Simulation summary

[rev-vdW-DF2] WMoP2I2 in Pmc21, at 4 GPa: V/N = 20.6 Å³/atom
[r2SCAN] CaLaFe2O6 in Fm-3m: net magnetization = 0.80 μ_B/atom
[r2SCAN] KNbWO6 in Imma (remark: doubtful): direction-averaged hole mass m_h (harmonic mean) = 1.556 m_0
[CHGNet 0.3.0 (machine-learned potential)] rock-salt yttrium monoarsenide, -1.5% [001] uniaxial strain: lowest zone-center optical phonon frequency (negative if imaginary) = 118.7 cm^-1
[revPBE] InBN2 in P-4m2: calculated VBM–CBM gap = 0.78 eV
[r2SCAN] HfZrTi2Se8 in Pmm2: E_f = -1.29 eV per atom
[PBEsol] TaVO5 in Pm, P = 6 GPa: calculated direct gap E_g,dir = 1.300 eV
[MACE-MPA-0 (machine-learned potential)] Sb3Al3P5As in Pmm2: V/N = 25.0 Å³/atom
[r2SCAN+D3(BJ)] H2CdO2 in P-3m1, -1% isotropic strain within the (0001) plane: out-of-plane strain normal to (0001) = 0.921 %
[PBEsol] Fe3O4 (ferrosoferric oxide) in I4_1md: density of states within about 0.4 eV of the Fermi energy = 0.512 states/eV per atom
[r2SCAN+rVV10] SnGe2N4 in Imma, +2% isotropic strain within the (001) plane: electron effective mass m* = 0.16 m_0
[PBEsol] PdNiSi2 in Pmn21, -0.5% uniaxial strain along [001]: lattice parameter along the a axis = 3.405 angstrom, b-axis lattice constant = 5.362 angstrom, c = 5.796 angstrom, density ρ = 6.945 g/cm³, average nearest-neighbor distance = 2.331 angstrom, distance from palladium to the closest atom in its first coordination shell = 2.329 angstrom
[PBEsol] AlB2-type niobium diboride, +1.2% isotropic strain within the (0001) plane: out-of-plane strain normal to (0001) = -0.941 %
[PBE] PdNi3GeSi3 in Pm, -1% [010] uniaxial strain: maximum first-shell bond length around silicon = 2.661 angstrom, average Poisson strain = 0.416 %
[PBEsol] LaAl3C3 in P63/mmc, +2.4% biaxial strain in the (0001) plane: out-of-plane strain normal to (0001) = -1.048 %
[PBE] GaBBi2 in P3m1: density ρ = 7.693 g/cm³, average nearest-neighbor distance = 2.507 angstrom, lattice parameter along the a axis = 4.180 angstrom, c = 7.111 angstrom, average of the 4 shortest interatomic distances from the B site = 2.494 angstrom